compound & space group & system & method & median v$_{g}$ of heat-carrying phonons along the direction of lowest κ [km/s] & median relaxation time of heat-carrying phonons along the lowest-κ direction [ps] \\
\hline
NdPS & Pnma, #62 & T = 600 K & DFT-r2SCAN & 1.9 & 9.7 \\